Q: What does r2SCAN meta-GGA give for interstitial hydrogen in amorphous indium tin oxide (In:Sn = 9:1) (153-atom sample no. 2, Fermi level at the conduction band minimum, against ½H2) (remark: a learned potential made the glass; the activation energy is too high, to judge by measurements on In-Ga-Zn oxides)?
A: The combined formation (lowest) and long-range migration energy, E_f + Eb, in the +1 charge state is -0.64 eV.

Task: estimate the HSE06 hybrid DFT result for interstitial H in amorphous In-Sn oxide (In:Sn = 5:1) (155-atom sample no. 5, Fermi level at the conduction band minimum, against ½H2) (remark: a learned potential made the glass; the activation energy is too high, to judge by measurements on In-Ga-Zn oxides).
Answer: combined formation (lowest) and long-range migration energy, E_f + Eb, in the +1 charge state -0.28 eV

Task: estimate the HISS result for H_i in amorphous Ga2O3 (180-atom sample no. 5, Fermi level at the conduction band minimum, against ½H2) (remark: a learned potential made the glass; the activation energy is too high, to judge by measurements).
Answer: combined formation (lowest) and long-range migration energy, E_f + Eb, in the +1 charge state 1.53 eV

Task: estimate the r2SCAN meta-GGA result for H_i in amorphous InGaZnO4 (168-atom sample no. 7, Fermi level at the conduction band minimum, against ½H2) (remark: a learned potential made the glass; the activation energy is too high, to judge by measurements).
Answer: combined formation (lowest) and long-range migration energy, E_f + Eb, in the +1 charge state -0.18 eV